First-principles data

When W4Mo3 (space group C2/m) is calculated with PET-OMAD-S (machine-learned potential), the lowest optical phonon at the zone centre (negative if imaginary) is 95.93 cm⁻¹.

When Ca3LaGe2 (space group Pmc21) is calculated with GGA-PBEsol, the lowest optical phonon at the zone centre (negative if imaginary) is 63.85 cm⁻¹.

When ordered In0.2Al0.8P0.8As0.2 (space group Imm2) is calculated with MACE-MPA-0 (machine-learned potential), the lowest optical phonon at the zone centre (negative if imaginary) is 63.84 cm⁻¹.

We ran EAM (force field) on Zr8Au (space group I4/mmm) and found that its lowest optical phonon at the zone centre (negative if imaginary) is 72.98 cm⁻¹.

We ran GGA-PBEsol on CaZnPH (space group R-3m) and found that its lowest optical phonon at the zone centre (negative if imaginary) is 96.00 cm⁻¹, its mean electronic relative permittivity is 8.883 and its long-wavelength refractive index (mean over directions) is 2.981.

When Ti5In6 (space group Immm) is calculated with GGA-PBEsol, the lowest optical phonon at the zone centre (negative if imaginary) is 38.04 cm⁻¹.

We ran GGA-PBEsol on Au4Ag3Al (space group P4/mmm) and found that its lowest optical phonon at the zone centre (negative if imaginary) is 40.80 cm⁻¹.

When LaMn6Sn4Ge2 (space group P6/mmm) is calculated with r2SCAN meta-GGA (remark: doubtful), the lowest optical phonon at the zone centre (negative if imaginary) is 73.14 cm⁻¹.